First-principles data

Q: What does HSE06 on r2SCAN geometries give for a Zn atom (bonded to 4 O; 3.55 Å from the defect) at an O vacancy (charge +2; the missing O was bonded to 3 In and 1 Ga; nearest metals In at 2.2 Å, Ga at 2.2 Å, In at 2.4 Å, In at 2.9 Å and Zn at 3.5 Å) in amorphous InGaZnO4 (remark: such values missed their lab check; a learned potential made the glass)?
A: The ⁶⁷Zn quadrupole coupling C_Q (eQV_zz/h) is 17.7 MHz.